Simulation summary

PBEsol predicts that scheelite-type lutetium orthovanadate (+0.8% biaxial strain in the (001) plane) (remark: doubtful) has a hole conductivity effective mass (directional harmonic mean) of 2.042 mₑ.
r2SCAN predicts that Ca4BiSe2Cl [I4/mmm] (remark: doubtful) has a hole conductivity effective mass (directional harmonic mean) of 0.439 mₑ.
TASK gives Pb2TiO4 [I4/mmm] (on the lattice of Ca2TiO4) (remark: doubtful) a hole conductivity effective mass (directional harmonic mean) of 0.425 mₑ.
TPSS predicts that Rh2O3(II)-type indium oxide (+3.6% shear strain between [001] and [010]) (remark: doubtful) has a hole conductivity effective mass (directional harmonic mean) of 2.418 mₑ.
MS2 predicts that PdSBr [C2/m] has a hole conductivity effective mass (directional harmonic mean) of 1.367 mₑ.
r2SCAN+D3(BJ) predicts that C6H16Al2Cl4N2 [P-1] (at 0.5 GPa) has a hole conductivity effective mass (directional harmonic mean) of 2.705 mₑ.
PBEsol+D3(BJ) gives AgIn4AlSe8 [P-42m] a hole conductivity effective mass (directional harmonic mean) of 0.990 mₑ.
r2SCAN gives CaSbO3 [R-3] (remark: doubtful) a hole conductivity effective mass (directional harmonic mean) of 1.369 mₑ.
LDA gives C54H58Si2 [P-1] a hole conductivity effective mass (directional harmonic mean) of 1.572 mₑ.
r2SCAN predicts that Cd2HgZnSe4 [Pm] has a hole conductivity effective mass (directional harmonic mean) of 0.198 mₑ.
TASK predicts that K4Cu2PSb [Amm2] (remark: doubtful) has a hole conductivity effective mass (directional harmonic mean) of 2.335 mₑ.
LDA predicts that C13H10N4O5 [C2] (at 1 GPa) (remark: doubtful) has a hole conductivity effective mass (directional harmonic mean) of 2.861 mₑ.